Calculated properties

Q: What does r2SCAN give for cubic PtAl2 in Fm-3m, #225 (C1 (fluorite) structure, balanced biaxial tensile strain in (110), out-of-plane lattice spacing relaxed)?
A: The lowest phonon frequency at 3% biaxial strain (small-supercell wavevectors, translational modes excluded, negative if imaginary) is 1.10 THz.

Q: What does r2SCAN give for cubic Ru in Fm-3m, #225 (uniaxial strain εzz, z ⊥ (111), εxx = εyy = εxy = 0) (remark: run without spin, though a magnetic state lies lower at the highest stress)?
A: The lowest phonon frequency at 3% tensile strain (small-supercell wavevectors, translational modes excluded, negative if imaginary) is 0.51 THz.